Calculated properties

Task: estimate the r²SCAN+rVV10 result for a surface O atom (bonded to Ta, and to Ta of the adsorbate; 2.1 Å below the adsorbate-free surface's top heavy atom) beside the adsorbed product of the step O-H* + O-Ta(NtBu)(NEt2)2* → (O)2Ta(NtBu)(NEt2)* + HNEt2 (earlier: Ta(NtBu)(NEt2)3 binds at O-H and loses NEt2 as HNEt2) on amorphous Ta2O5 bearing 4.7 OH groups per square nanometer (adsorbate coverage of 0.79 per nm²) (remark: one small patch, and a learned potential made the glass; the surface is metastable, as it has a lower form; the product may have lower forms).
Answer: internuclear distance of the oxygen-tantalum bond 1.93 angstrom and O–Ta bond length to the adsorbate 1.93 angstrom